HgZnSe2 (P-4m2), Al substituting for Zn, 1 in 8 by r2SCAN → ΔE_sub 0.21 eV
ordered Sn0.2Ge0.6Si0.2 (#8), Al_{Ge} (site 4 of 6), substitution level 1/18 by PET-MAD-S 1.6 (machine-learned potential) → ΔE_sub -0.17 eV